CsCl-type SmCd in Pm-3m, (110) surface, 5.4 Å film | DFT-PBEsol | E$_{vac}$ − E$_F$: 3.02 eV
(0 1 0)-oriented Mg$_5$Cd surface in #12, film thickness 4.8 Å | DFT-PBE | D(E) averaged from about 0.2 eV below to about 0.2 eV above E$_F$: 0.586 states/eV per atom
AgAuO in #67, neutral Ag$_\text{Au}$, 24-atom supercell, referenced to the pure elements | DFT-r2SCAN | defect formation enthalpy ΔH$_f$: -0.10 eV
alpha-quartz SiO2 in P3221, Ga substituting for Si, 1 in 9 | DFT-PBE | total spin moment m$_s$ of the cell: 1 μ_B | highest spin magnetic moment among all atomic sites: 0.154 μ_B